formula  space group  case  method  remark  result  lab value
scheelite lutetium orthophosphate(001) surface  -  film thickness 13.7 Å  HISS  -  calculated Eg 7.7 eV  bulk LuPO4 (I41/amd): band gap = 8.27 eV (approximate value)
VFe2Pd2Pt4  Cm, no. 8  -  r²SCAN  doubtful  net magnetization 0.7 Bohr magnetons per atom  -
TiNbGaAl  Pmmm, no. 47  lead at the gallium position (Pb_Ga), sublattice concentration 1/8  GGA-PBEsol  -  density of states N(E) averaged over approximately EF ± 0.4 eV 0.559 states/eV per atom  -
TiIrAu  -  film with its surfaces parallel to the (100) planes, around 13 Å in thickness, indices relative to the ordered structure's axes, outermost Au exchanged for Ag  DFT-LDA  -  calculated Eg 0.0 eV  -